First-principles data

Calculations on the (110) surface plane of AlCuNiZr (F-43m, #216) (slab thickness = 4.3 Å) with DFT-HSE06 yield a theoretical direct band gap of 0.517 eV.

Calculations on AgMgP (F-43m, #216) with HSE12s yield a theoretical direct band gap of 0.809 eV and a reciprocal of the direction-averaged inverse hole effective mass of 0.176 m_0.

With optB88-vdW, we obtain for the (110) surface plane of SnGe<sub>2</sub> (Imma, #74) (11.9 Å thick hydrogen-passivated film) a theoretical direct band gap of 0.762 eV.

With DFT-PBEsol, we obtain for the (100) surface plane of MoGaO<sub>4</sub>F (P4/nmm, #129) (slab thickness = 13.6 Å) a theoretical direct band gap of 3.133 eV.